Calculated properties

## In2Ga3As2Sb3 (R3m), (10-10)-plane biaxial strain: +0.5%
DFT-HSE06 results
average volume per atom: 29.1 Å³ per atom

## Y2NBi (P4/nmm), (110)-plane biaxial strain: -1%
PET-OMAD-S (machine-learned potential) results
average volume per atom: 22.3 Å³ per atom

## ScTiFeRe3 (R3m)
PBEsol+DMFT results
max. long-lived d moment (PM state): 1.326 Bohr magnetons
maximum instantaneous local moment of a d shell: 2.139 Bohr magnetons
mass enhancement factor: 1.853

## Ag2ZnGa (I-4m2)
DFT-r2SCAN results
mass per unit volume: 8.976 g/cc
mean nearest-neighbour (NN) spacing: 2.841 Å
lattice constant a: 4.020 Å
lattice parameter c: 8.030 Å
avg. NN distance at the Ga site (12 neighbors): 2.842 Å

## BaCu2TiTe3Se (P1)
DFT-PBEsol results
B0: 34 GPa

## ReAlPb (P4/nmm)
PET-OMAD-S (machine-learned potential) results
lowest zone-centre optic mode frequency (negative when imaginary): 43.76 cm^-1

## Mg4La (I4/m)
DFT-PBEsol results
lattice constant a: 7.043 Å
lattice parameter c: 5.159 Å
mass per unit volume: 3.065 g/cc
mean nearest-neighbour (NN) spacing: 2.971 Å

## Nb2Ti2CN3 (P2/m), keeping the Nb2Mo2CN3 lattice
DFT-r2SCAN results
dimensionless electron–phonon coupling λel-ph: 0.803
electron mean free path (EMFP) at 300 K: 2.506 nm

## Ca3SeO6 (R-3)
DFT-r2SCAN results
harmonic mean of the directional hole effective masses: 2.312 m_e
Γ-point frequency of the computational cell's topmost phonon branch: 738.2 cm^-1

## AgSn2Br5 (C2/c)
DFT-PBEsol results
heat of formation: -0.77 eV per atom

## W2NiAl3 (R-3m)
DFT-PBEsol results
average volume per atom: 13.5 Å³ per atom

## 1T-hafnium disulphide, (0001)-plane biaxial strain: +1%
PBEsol on HSE06 bands with spin–orbit coupling results
directionally averaged electron mobility at 300 K: 23.49 cm²/Vs
average electron mobility μe parallel to the strain plane at 300 K: 30.99 cm²/Vs
electron mobility perpendicular to the strained plane at 300 K: 8.484 cm²/Vs
p-type carrier mobility at 300 K (orientational average): 20.63 cm²/Vs
average hole mobility in the strained plane at 300 K: 8.667 cm²/Vs
μh (300 K, perpendicular to the strained plane): 44.56 cm²/Vs

## CuZn2Al (I-4m2)
PET-OMat-S (machine-learned potential) results
remark: without LO-TO splitting
ω_max(Γ): 252 cm^-1

## KZn2Cd2As3 (R-3m)
DFT-PBEsol results
B0: 40 GPa

## Cd2ZnTe3 (P3m1), (0001)-plane biaxial strain: -0.5%
SevenNet-0 (machine-learned potential) results
average volume per atom: 33.9 Å³ per atom

## HgBe4S5 (I-4m2)
PET-MAD-S 1.6+D3(BJ) (machine-learned potential) results
heat of formation: -1.04 eV per atom